Simulation summary

- Ru₃Nb (space group P6₃/mmc, hexagonal): DFT (PBEsol) volume per atom 14 Å³ per atom
- Co₂Sc₂Mg₃ (space group P2/m, monoclinic): DFT (PBEsol) volume per atom 19 Å³ per atom
- AuAsO₄ (space group I4̄, tetragonal): MACE-MPA-0 (machine-learned potential) volume per atom 15 Å³ per atom
- Ti3Nb3GeSi2 (space group P-62m): DFT (r2SCAN) volume per atom 16 Å³ per atom
- Co₄SiGe (space group Pmn2₁, orthorhombic): DFT (r2SCAN) (remark: doubtful) volume per atom 11 Å³ per atom
- Mg₄CaSrO₆ (space group C2, monoclinic): DFT (PBEsol) volume per atom 11 Å³ per atom
- Cu₂Co₄Nb₅Ta (space group I4/mmm, tetragonal): hybrid DFT (HSE06) volume per atom 14 Å³ per atom
- Cu₄TeSeS₂ (space group P1, triclinic): DFT (PBEsol) volume per atom 19 Å³ per atom
- KMgSbBr2Cl4 (space group C2): DFT (PBEsol) volume per atom 31 Å³ per atom
- Bi₃SbO₂S₄ (space group Cm, monoclinic): DFT (r2SCAN) volume per atom 23 Å³ per atom
- Cd4OS3 (space group Pmn21): SevenNet-l3i5+D3(BJ) (machine-learned potential) volume per atom 23 Å³ per atom
- LuTeH (space group P6̄m2, hexagonal): DFT (r2SCAN) volume per atom 18 Å³ per atom
- GaCo₅B₂ (space group Immm, orthorhombic): MACE-MPA-0 (machine-learned potential) volume per atom 10 Å³ per atom
- ZnCu₆Au₅ (space group Immm, orthorhombic): PET-OMAD-S (machine-learned potential) volume per atom 14 Å³ per atom
- Y₃LaTe₄O₄ (space group C2, monoclinic): SevenNet-0 (machine-learned potential) volume per atom 22 Å³ per atom
- ThNF (thorium nitride fluoride) (space group R3̄m, rhombohedral): DFT (PBEsol) volume per atom 15 Å³ per atom
- AsSeBr (space group P2₁/m, monoclinic): BEEF-vdW volume per atom 30 Å³ per atom
- Ga₂InAs₂Sb (space group Cm, monoclinic): r2SCAN+D4 volume per atom 26 Å³ per atom
- PtTiSn₂S₄Te₄ (space group Cm, monoclinic): optPBE-vdW volume per atom 28 Å³ per atom
- Tl₃ClBr₂ (space group Immm, orthorhombic): PET-OMAD-S (machine-learned potential) volume per atom 34 Å³ per atom
- BeZnS2 (space group Pmn21): hybrid DFT (HSE06) volume per atom 17 Å³ per atom
- LuNbSi (space group P4/nmm): DFT (PBEsol) volume per atom 19 Å³ per atom
- SnLi₂S₂O (space group P1, triclinic): DFT (PBEsol) volume per atom 18 Å³ per atom
- MnBaP₂Se₈ (space group P3̄, trigonal): DFT (r2SCAN) volume per atom 25 Å³ per atom